Q: What does hybrid DFT (HSE06) give for the C$_{\mathrm{Pb}}$ defect in galena (PbS) (remark: this charge state isn't settled)?
A: The d$_{NN}$(C–S) at q = +2 is 1.70 angstrom and the off-center displacement of C (charge state +2) is 1.43 angstrom.

Task: estimate the DFT (r2SCAN) result for the C$_{\mathrm{Zn}}$ defect in ordered ZnSe$_{0.25}$S$_{0.75}$ in P$\bar{4}$3m (ordered alloy).
Answer: d$_{NN}$(C–S) at q = +1 1.78 angstrom, off-center displacement of C (charge state +1) 0.65 angstrom, d$_{NN}$(C–S) at q = 0 1.55 angstrom, off-center displacement of C (charge state 0) 2.45 angstrom, d$_{NN}$(C–S) at q = -1 1.59 angstrom and off-center displacement of C (charge state -1) 2.66 angstrom